(101) face of alpha-cristobalite SiO2 carrying 4.9 hydroxyls per square nanometre as single silanols, C atom (in a molecule with no bond to the surface; bonded to 3 C and Hf; one of 2 alike) of intact adsorbed Hf(MeCp)2Me(OMe), surface concentration Γ = 0.61 nm⁻² | HSE06 ΔSCF on r²SCAN+rVV10 geometries (remark: not checked against measurements) | core-level C 1s binding-energy shift (relative to C bonded to 3 C and Hf in gaseous Hf(MeCp)2Me(OMe)): 0.10 eV